Simulation summary

sphalerite-type CdTe, technetium substitutional on cadmium (TcCd), total spin moment of 4 μB in the +1 charge state and 5 μB in the 0 charge state
functional: r2SCAN meta-GGA
remark: the spin is unsure; from an extrapolated curve; such values missed their lab check
Franck–Condon shift dFC in charge state +1, from the geometry of charge state 0: 0.22 eV
Huang-Rhys parameter for charge state +1, from the relaxed geometry of charge state 0: 29

BN in F-43m, cubic, nitrogen antisite on the boron site (NB), total spin moment of 0 μB in the 0 charge state and 1 μB in the -1 charge state
functional: HISS
remark: a lower electronic state was found; from an extrapolated curve; such values missed their lab check
Franck–Condon shift dFC in charge state -1, from the geometry of charge state 0: 2.80 eV
Huang-Rhys parameter for charge state -1, from the relaxed geometry of charge state 0: 34

α-quartz SiO2 in P3_221, trigonal, phosphorus substitutional on silicon next to a silicon vacancy (PSi–VSi), spin state with total moment 1 μB for defect charge 0 and 0 μB for defect charge -1, metastable form of the defect at charge 0
functional: DD-r2SCAN
remark: such values missed their lab check
Franck–Condon shift dFC in charge state 0, from the geometry of charge state -1: 1.63 eV
Huang-Rhys parameter for charge state 0, from the relaxed geometry of charge state -1: 27
effective phonon frequency ħΩ for charge state 0 in the 0/-1 configuration coordinate diagram: 52 meV
Franck–Condon shift dFC in charge state -1, from the geometry of charge state 0: 2.05 eV
Huang-Rhys parameter for charge state -1, from the relaxed geometry of charge state 0: 30
effective phonon frequency ħΩ for charge state -1 in the 0/-1 configuration coordinate diagram: 62 meV

HfO2 in Pca2_1, orthorhombic, indium substitutional on hafnium (InHf), total spin moment of 0 μB in the -1 charge state and 1 μB in the -2 charge state
functional: DD-r2SCAN
remark: one charge is never the lowest (negative U); from an extrapolated curve; such values missed their lab check
Franck–Condon shift dFC in charge state -2, from the geometry of charge state -1: 0.93 eV
Huang-Rhys parameter for charge state -2, from the relaxed geometry of charge state -1: 23

tetragonal TiSrO3 in I4/mcm, tetragonal, aluminum substitutional on titanium (AlTi), total spin moment of 2 μB in the +1 charge state and 1 μB in the 0 charge state
functional: HSE06 hybrid DFT
remark: one charge is never the lowest (negative U); depends on the cell's size; may include a distortion of the host itself; from an extrapolated curve; such values missed their lab check
Franck–Condon shift dFC in charge state +1, from the geometry of charge state 0: 1.04 eV
Huang-Rhys parameter for charge state +1, from the relaxed geometry of charge state 0: 30

β-Ga2O3, lithium substitutional on gallium next to an oxygen vacancy (LiGa–VO), Ga site with 6 O neighbours at a mean 2.00 Å and O site with 3 Ga neighbours at a mean 1.87 Å, magnetic moment 1 μ_B at q = -1 and 0 μ_B at q = -2, metastable configuration at q = -1
functional: r2SCAN meta-GGA
remark: one charge is never the lowest (negative U); such values missed their lab check
Franck–Condon shift dFC in charge state -1, from the geometry of charge state -2: 1.07 eV
Huang-Rhys parameter for charge state -1, from the relaxed geometry of charge state -2: 34
effective phonon frequency ħΩ for charge state -1 in the -1/-2 configuration coordinate diagram: 25 meV
Franck–Condon shift dFC in charge state -2, from the geometry of charge state -1: 1.29 eV
Huang-Rhys parameter for charge state -2, from the relaxed geometry of charge state -1: 34
effective phonon frequency ħΩ for charge state -2 in the -1/-2 configuration coordinate diagram: 32 meV

anatase (TiO2), copper substitutional on titanium (CuTi), total spin moment of 5 μB in the +2 charge state and 4 μB in the +1 charge state
functional: HISS
remark: the same atoms are lower as another defect; a lower electronic state was found; such values missed their lab check
Franck–Condon shift dFC in charge state +2, from the geometry of charge state +1: 1.28 eV
Huang-Rhys parameter for charge state +2, from the relaxed geometry of charge state +1: 30
effective phonon frequency ħΩ for charge state +2 in the +2/+1 configuration coordinate diagram: 37 meV
Franck–Condon shift dFC in charge state +1, from the geometry of charge state +2: 1.05 eV
Huang-Rhys parameter for charge state +1, from the relaxed geometry of charge state +2: 24
effective phonon frequency ħΩ for charge state +1 in the +2/+1 configuration coordinate diagram: 38 meV

monoclinic ZrO2 in P2_1/c, monoclinic, oxygen self-interstitial (O_i), total spin moment of 1 μB in the +1 charge state and 0 μB in the 0 charge state
functional: r2SCAN meta-GGA
remark: one charge is never the lowest (negative U); from an extrapolated curve; such values missed their lab check
Franck–Condon shift dFC in charge state +1, from the geometry of charge state 0: 0.98 eV

wurtzite GaN in P6_3mc, hexagonal, manganese substitutional on gallium next to a tin substitutional on gallium (MnGa–SnGa), total spin moment of 4 μB in the +1 charge state and 5 μB in the 0 charge state
functional: HISS
remark: such values missed their lab check
Franck–Condon shift dFC in charge state +1, from the geometry of charge state 0: 0.71 eV
Huang-Rhys parameter for charge state +1, from the relaxed geometry of charge state 0: 12
effective phonon frequency ħΩ for charge state +1 in the +1/0 configuration coordinate diagram: 54 meV
Franck–Condon shift dFC in charge state 0, from the geometry of charge state +1: 0.82 eV
Huang-Rhys parameter for charge state 0, from the relaxed geometry of charge state +1: 14
effective phonon frequency ħΩ for charge state 0 in the +1/0 configuration coordinate diagram: 53 meV

cubic Y2O3, yttrium vacancy (VY), Y site with 6 O ligands, mean bond length 2.28 Å, net spin moment 1 μB when the charge is 0 and 0 μB when it is -1
functional: r2SCAN meta-GGA
remark: one charge is never the lowest (negative U); such values missed their lab check
Franck–Condon shift dFC in charge state 0, from the geometry of charge state -1: 1.00 eV
Huang-Rhys parameter for charge state 0, from the relaxed geometry of charge state -1: 25
effective phonon frequency ħΩ for charge state 0 in the 0/-1 configuration coordinate diagram: 34 meV
Franck–Condon shift dFC in charge state -1, from the geometry of charge state 0: 1.45 eV
Huang-Rhys parameter for charge state -1, from the relaxed geometry of charge state 0: 37
effective phonon frequency ħΩ for charge state -1 in the 0/-1 configuration coordinate diagram: 35 meV

rutile GeO2 in P4_2/mnm, tetragonal, molybdenum substitutional on germanium (MoGe), total spin moment of 1 μB in the +1 charge state and 2 μB in the 0 charge state
functional: HISS
remark: such values missed their lab check
Franck–Condon shift dFC in charge state +1, from the geometry of charge state 0: 0.94 eV
Huang-Rhys parameter for charge state +1, from the relaxed geometry of charge state 0: 11
effective phonon frequency ħΩ for charge state +1 in the +1/0 configuration coordinate diagram: 82 meV
Franck–Condon shift dFC in charge state 0, from the geometry of charge state +1: 0.94 eV
Huang-Rhys parameter for charge state 0, from the relaxed geometry of charge state +1: 11
effective phonon frequency ħΩ for charge state 0 in the +1/0 configuration coordinate diagram: 81 meV

4H-SiC in P6_3mc, hexagonal, scandium substitutional on silicon next to a scandium substitutional on silicon (ScSi–ScSi), both on k sites of Si, spin moment 0 μB in charge state 0 and 1 μB in charge state -1, metastable in charge state -1
functional: HISS
remark: the spin is unsure; may be a broken-symmetry spin state; such values missed their lab check
Franck–Condon shift dFC in charge state 0, from the geometry of charge state -1: 0.48 eV
Huang-Rhys parameter for charge state 0, from the relaxed geometry of charge state -1: 8.1
effective phonon frequency ħΩ for charge state 0 in the 0/-1 configuration coordinate diagram: 54 meV
Franck–Condon shift dFC in charge state -1, from the geometry of charge state 0: 0.52 eV
Huang-Rhys parameter for charge state -1, from the relaxed geometry of charge state 0: 8.6
effective phonon frequency ħΩ for charge state -1 in the 0/-1 configuration coordinate diagram: 55 meV

2H-AlN, hafnium substitutional on aluminum next to a nitrogen vacancy (HfAl–VN), total spin moment of 1 μB in the +3 charge state and 0 μB in the +2 charge state
functional: r2SCAN meta-GGA
remark: the pair isn't bound at some charges; one charge would lose its carrier to a band; such values missed their lab check
Franck–Condon shift dFC in charge state +3, from the geometry of charge state +2: 0.90 eV
Huang-Rhys parameter for charge state +3, from the relaxed geometry of charge state +2: 27
effective phonon frequency ħΩ for charge state +3 in the +3/+2 configuration coordinate diagram: 28 meV
Franck–Condon shift dFC in charge state +2, from the geometry of charge state +3: 1.04 eV
Huang-Rhys parameter for charge state +2, from the relaxed geometry of charge state +3: 27
effective phonon frequency ħΩ for charge state +2 in the +3/+2 configuration coordinate diagram: 33 meV

2H-WS2 in P63/mmc, N on S's site, net spin 1 μB at charge 0 and 0 μB at charge -1
functional: DD-r2SCAN
remark: depends on the cell's size; such values missed their lab check
Franck–Condon shift dFC in charge state 0, from the geometry of charge state -1: 0.02 eV
Huang-Rhys parameter for charge state 0, from the relaxed geometry of charge state -1: 0.71
effective phonon frequency ħΩ for charge state 0 in the 0/-1 configuration coordinate diagram: 22 meV
Franck–Condon shift dFC in charge state -1, from the geometry of charge state 0: 0.02 eV
Huang-Rhys parameter for charge state -1, from the relaxed geometry of charge state 0: 0.74
effective phonon frequency ħΩ for charge state -1 in the 0/-1 configuration coordinate diagram: 23 meV

sinoite (Si2N2O), fluorine substitutional on oxygen (FO), total spin moment of 0 μB in the +1 charge state and 1 μB in the 0 charge state
functional: HSE06 hybrid DFT
remark: one charge is never the lowest (negative U); such values missed their lab check
Franck–Condon shift dFC in charge state +1, from the geometry of charge state 0: 2.62 eV

ZrSiO4 in I4_1/amd, tetragonal, nitrogen substitutional on oxygen (NO), spin state with total moment 1 μB for defect charge +2 and 0 μB for defect charge +1, metastable form of the defect at charge +2
functional: HSE06 hybrid DFT
remark: one charge is never the lowest (negative U); the same atoms are lower as another defect; such values missed their lab check
Franck–Condon shift dFC in charge state +2, from the geometry of charge state +1: 1.28 eV
Huang-Rhys parameter for charge state +2, from the relaxed geometry of charge state +1: 25
effective phonon frequency ħΩ for charge state +2 in the +2/+1 configuration coordinate diagram: 45 meV
Franck–Condon shift dFC in charge state +1, from the geometry of charge state +2: 1.43 eV
Huang-Rhys parameter for charge state +1, from the relaxed geometry of charge state +2: 26
effective phonon frequency ħΩ for charge state +1 in the +2/+1 configuration coordinate diagram: 50 meV

bixbyite In2O3 in Ia-3, cubic, nitrogen substitutional on oxygen next to an oxygen vacancy (NO–VO), spin state with total moment 0 μB for defect charge +3 and 1 μB for defect charge +2, metastable form of the defect at charge +2
functional: HISS
remark: one charge is never the lowest (negative U); the pair isn't bound at some charges; from an extrapolated curve; such values missed their lab check
Franck–Condon shift dFC in charge state +2, from the geometry of charge state +3: 0.64 eV
Huang-Rhys parameter for charge state +2, from the relaxed geometry of charge state +3: 25

AlSb in F-43m, bismuth-for-aluminum substitution
functional: DD-RSH-CAM
remark: unreliable, as a larger cell changes the relaxation energy greatly
lattice relaxation energy for electron capture by the +1 charge state: 0.14 eV
⟨ħω⟩ (e⁻ capture, initial q = +1): 27 meV

tetragonal rutile SnO2, mercury substitutional on tin (HgSn), total spin moment of 1 μB in the +1 charge state and 2 μB in the 0 charge state
functional: DD-r2SCAN
remark: such values missed their lab check
Franck–Condon shift dFC in charge state +1, from the geometry of charge state 0: 0.83 eV
Huang-Rhys parameter for charge state +1, from the relaxed geometry of charge state 0: 16
effective phonon frequency ħΩ for charge state +1 in the +1/0 configuration coordinate diagram: 46 meV
Franck–Condon shift dFC in charge state 0, from the geometry of charge state +1: 1.02 eV
Huang-Rhys parameter for charge state 0, from the relaxed geometry of charge state +1: 20
effective phonon frequency ħΩ for charge state 0 in the +1/0 configuration coordinate diagram: 46 meV

cubic GaP, palladium substitutional on gallium (PdGa), total spin moment of 1 μB in the -2 charge state and 0 μB in the -3 charge state
functional: HISS
remark: such values missed their lab check
Franck–Condon shift dFC in charge state -2, from the geometry of charge state -3: 0.19 eV
Huang-Rhys parameter for charge state -2, from the relaxed geometry of charge state -3: 9.7
effective phonon frequency ħΩ for charge state -2 in the -2/-3 configuration coordinate diagram: 18 meV
Franck–Condon shift dFC in charge state -3, from the geometry of charge state -2: 0.18 eV
Huang-Rhys parameter for charge state -3, from the relaxed geometry of charge state -2: 9.2
effective phonon frequency ħΩ for charge state -3 in the -2/-3 configuration coordinate diagram: 18 meV

HfZrO4 in Pc, S on O's site, on the O site with 2 Hf + 2 Zr neighbours at a mean 2.19 Å, net spin 0 μB at charge +4 and 1 μB at charge +3, in a metastable form at charge +3
functional: r2SCAN meta-GGA
remark: it has rearranged away from the named sites; one charge is never the lowest (negative U); such values missed their lab check
Franck–Condon shift dFC in charge state +4, from the geometry of charge state +3: 2.35 eV
Franck–Condon shift dFC in charge state +3, from the geometry of charge state +4: 1.98 eV

zinc-blende Si0.5Ge0.5 in F-43m, cubic, phosphorus substitutional on germanium next to a silicon vacancy (PGe–VSi), ordered alloy, total magnetic moment 2 μB for q = -1 and 1 μB for q = -2
functional: HISS
remark: the spin is unsure; such values missed their lab check
Franck–Condon shift dFC in charge state -1, from the geometry of charge state -2: 0.19 eV
Huang-Rhys parameter for charge state -1, from the relaxed geometry of charge state -2: 13
effective phonon frequency ħΩ for charge state -1 in the -1/-2 configuration coordinate diagram: 15 meV
Franck–Condon shift dFC in charge state -2, from the geometry of charge state -1: 0.17 eV
Huang-Rhys parameter for charge state -2, from the relaxed geometry of charge state -1: 12
effective phonon frequency ħΩ for charge state -2 in the -1/-2 configuration coordinate diagram: 14 meV

diamond cubic Si, substitutional germanium impurity next to a substitutional selenium impurity (GeSi–SeSi), total spin moment of 1 μB in the +1 charge state and 0 μB in the 0 charge state
functional: r2SCAN meta-GGA
remark: such values missed their lab check
Franck–Condon shift dFC in charge state +1, from the geometry of charge state 0: 0.02 eV
Huang-Rhys parameter for charge state +1, from the relaxed geometry of charge state 0: 0.47
effective phonon frequency ħΩ for charge state +1 in the +1/0 configuration coordinate diagram: 34 meV
Franck–Condon shift dFC in charge state 0, from the geometry of charge state +1: 0.02 eV
Huang-Rhys parameter for charge state 0, from the relaxed geometry of charge state +1: 0.46
effective phonon frequency ħΩ for charge state 0 in the +1/0 configuration coordinate diagram: 33 meV

corundum (Al2O3), lanthanum substitutional on aluminum next to an oxygen vacancy (LaAl–VO), total spin moment of 1 μB in the -1 charge state and 0 μB in the -2 charge state
functional: HISS
remark: the spin is unsure; such values missed their lab check
Franck–Condon shift dFC in charge state -1, from the geometry of charge state -2: 1.23 eV
Huang-Rhys parameter for charge state -1, from the relaxed geometry of charge state -2: 21
effective phonon frequency ħΩ for charge state -1 in the -1/-2 configuration coordinate diagram: 49 meV
Franck–Condon shift dFC in charge state -2, from the geometry of charge state -1: 1.18 eV
Huang-Rhys parameter for charge state -2, from the relaxed geometry of charge state -1: 21
effective phonon frequency ħΩ for charge state -2 in the -1/-2 configuration coordinate diagram: 46 meV